First-principles data

MACE-MPA-0 (machine-learned potential) gives Hf2NiAsP (P63/mmc) a shear modulus (Hill average) of 69.28 GPa, a Young's modulus (Hill average) of 181.0 GPa, an elastic constant C11 of 264.9 GPa, an elastic constant C12 of 122.4 GPa, an elastic constant C13 of 129.0 GPa and an elastic constant C33 of 160.7 GPa.
PET-OMat-S (machine-learned potential) gives B2 SmRh a shear modulus (Hill average) of 29.96 GPa, a Young's modulus (Hill average) of 81.55 GPa, an elastic constant C11 of 155.9 GPa, an elastic constant C12 of 68.70 GPa, an elastic constant C44 of 23.22 GPa and a Poisson's ratio (Hill average) of 0.361.
Stillinger-Weber (force field) predicts that Hg8S6TeSe (Cm) has a shear modulus (Hill average) of 21.74 GPa, a Young's modulus (Hill average) of 58.42 GPa, a highest zone-centre vibration of the computed cell of 344.8 cm⁻¹, an energy of mixing from Hg4S3Te and Hg4S3Se in the Pm structure of 1.383 meV/atom, a Poisson's ratio (Hill average) of 0.344 and a longitudinal speed of sound in a polycrystal of 3.405 km/s.
PET-OMat-S (machine-learned potential) gives InAl5PAs5 (Cm) a shear modulus (Hill average) of 37.82 GPa, a Young's modulus (Hill average) of 95.17 GPa, a Poisson's ratio (Hill average) of 0.258, a Vickers hardness (empirical estimate) of 5.711 GPa, a longitudinal speed of sound in a polycrystal of 5.537 km/s and a transverse speed of sound in a polycrystal of 3.161 km/s.
PET-OMAD-S (machine-learned potential) predicts that Cs8Rb2KNaAs4 (Imm2) has a shear modulus (Hill average) of 6.66 GPa, a Young's modulus (Hill average) of 16.85 GPa, a highest zone-centre vibration of the computed cell of 126.8 cm⁻¹, an energy of mixing from Cs4RbKAs2 and Cs4RbNaAs2 in the P-6m2 structure of -0.258 meV/atom, a Poisson's ratio (Hill average) of 0.264 and a longitudinal speed of sound in a polycrystal of 2.305 km/s.
MACE-MPA-0 (machine-learned potential) predicts that Ni4CoAu2In3 (Pm) has a shear modulus (Hill average) of 24.53 GPa, a Young's modulus (Hill average) of 67.62 GPa, a highest zone-centre vibration of the computed cell of 218.2 cm⁻¹, a Poisson's ratio (Hill average) of 0.379, a longitudinal speed of sound in a polycrystal of 3.489 km/s and a transverse speed of sound in a polycrystal of 1.542 km/s.
PBEsol gives Ga2S2Te (I41md) a shear modulus (Hill average) of 19.93 GPa, a Young's modulus (Hill average) of 48.19 GPa, an elastic constant C11 of 58.62 GPa, an elastic constant C12 of 13.14 GPa, an elastic constant C13 of 13.44 GPa and an elastic constant C33 of 51.76 GPa.
MACE-MPA-0 (machine-learned potential) predicts that Ir2CoNiRh2Al8 (Imm2) has a shear modulus (Hill average) of 83.31 GPa, a Young's modulus (Hill average) of 214.3 GPa, a highest zone-centre vibration of the computed cell of 377.0 cm⁻¹, an energy of mixing from IrCoRhAl4 and IrNiRhAl4 in the Amm2 structure of -0.180 meV/atom, a Poisson's ratio (Hill average) of 0.286 and a longitudinal speed of sound in a polycrystal of 6.070 km/s.
PET-OMat-S (machine-learned potential) gives ScWO4 (Cmmm) (remark: doubtful: it relaxed to a cell whose proportions differ from the given one's by over 8%) a shear modulus (Hill average) of 85.73 GPa, a Young's modulus (Hill average) of 223.7 GPa, a Poisson's ratio (Hill average) of 0.305, a longitudinal speed of sound in a polycrystal of 6.774 km/s, a transverse speed of sound in a polycrystal of 3.590 km/s and an elastic Debye temperature of 519.2 K.
PET-OMAD-S (machine-learned potential) gives Sc2N (I41/amd) a shear modulus (Hill average) of 66.26 GPa, a Young's modulus (Hill average) of 165.2 GPa, an elastic constant C11 of 228.9 GPa, an elastic constant C12 of 56.07 GPa, an elastic constant C13 of 60.90 GPa and an elastic constant C33 of 171.0 GPa.
MACE-MPA-0 (machine-learned potential) gives HfTiTaPd (P4mm) a shear modulus (Hill average) of 46.79 GPa, a Young's modulus (Hill average) of 127.4 GPa, an elastic constant C11 of 203.2 GPa, an elastic constant C12 of 128.8 GPa, an elastic constant C13 of 130.5 GPa and an elastic constant C33 of 192.5 GPa.
SevenNet-0 (machine-learned potential) gives Bi2SeO6 (Ccce) a shear modulus (Hill average) of 28.96 GPa, a Young's modulus (Hill average) of 79.25 GPa, a Poisson's ratio (Hill average) of 0.368, a longitudinal speed of sound in a polycrystal of 4.275 km/s, a transverse speed of sound in a polycrystal of 1.953 km/s and an elastic Debye temperature of 269.3 K.
PET-MAD-S 1.6 (machine-learned potential) gives HfAgGe2 (P4/nmm) a shear modulus (Hill average) of 55.90 GPa, a Young's modulus (Hill average) of 144.6 GPa, an elastic constant C11 of 195.7 GPa, an elastic constant C12 of 119.5 GPa, an elastic constant C13 of 71.18 GPa and an elastic constant C33 of 158.1 GPa.
SevenNet-l3i5 (machine-learned potential) predicts that IrRhP4 (Pc) has a shear modulus (Hill average) of 45.96 GPa, a Young's modulus (Hill average) of 126.5 GPa, a highest zone-centre vibration of the computed cell of 441.2 cm⁻¹, an energy of mixing from RhP2 and IrP2 in the P21/c structure of -3.388 meV/atom, a Poisson's ratio (Hill average) of 0.376 and a longitudinal speed of sound in a polycrystal of 5.541 km/s.
EAM (force field) predicts that W5Mo7 (C2/m) has a shear modulus (Hill average) of 136.5 GPa, a Young's modulus (Hill average) of 354.9 GPa, a Poisson's ratio (Hill average) of 0.300, a longitudinal speed of sound in a polycrystal of 5.856 km/s, a transverse speed of sound in a polycrystal of 3.132 km/s and an elastic Debye temperature of 414.9 K.
PET-OMat-S (machine-learned potential) predicts that Rb2SrSn2Se4 (C2/m) has a shear modulus (Hill average) of 7.66 GPa, a Young's modulus (Hill average) of 20.06 GPa, a Poisson's ratio (Hill average) of 0.310, a longitudinal speed of sound in a polycrystal of 2.538 km/s, a transverse speed of sound in a polycrystal of 1.331 km/s and an elastic Debye temperature of 135.9 K.